{"compound": "bare Ti(0001)", "system": "surface Ti atom (bonded to 9 Ti, and to O and Ru of the adsorbate; 0.2 Å below the adsorbate-free surface's top heavy atom; one of 2 alike) beside reacted RuO4 (split into ORu (on Ti) and 3 × O (on Ti)), coverage 0.84 per nm²", "method": "r2SCAN+rVV10", "remark": "other products may be lower", "minimum Ti–Ti bond length [Å]": 2.70, "longest Ti–Ti bond length [Å]": 3.05, "bond length between surface Ti and adsorbate O [Å]": 2.05, "bond length between surface Ti and adsorbate Ru [Å]": 2.30}